Calculated properties

r2SCAN meta-GGA predicts that V$_3$Ga$_3$Al$_2$ (space group Pmmm) has a theoretical electronic band gap of 0.00 eV.

HSE06 hybrid DFT predicts that ScV2B6 (space group P6/mmm) (P6/mmm order with 42% unlike pairs) has a theoretical electronic band gap of 0.00 eV.

DSH gives Al$_7$P$_6$Sb (space group Cm) (uniaxially strained by +1.5% along [010]) a theoretical electronic band gap of 1.47 eV.

HSE06 hybrid DFT predicts that CuNCO (space group Cm) (+3.6% strain along [010], no Poisson relaxation) has a theoretical electronic band gap of 3.96 eV.